First-principles data

When the [Zn(C₁₀H₁₃N₂O₈)]⁻ anion in water (distorted octahedral, singlet, ligand bound by 2 amine N and 4 carboxyl O, protonated at carboxyl O; ligand, in any protonation state: ethylenediaminetetraacetate) is calculated with ωB97M-V/SMD//B3LYP-D4 with no outer waters, the IAO charge on Zn is 1.53 e, the intrinsic atomic orbital charge on the ethylenediaminetetraacetate ligand is -2.53 e and the max q_IAO(H) is 0.439 e.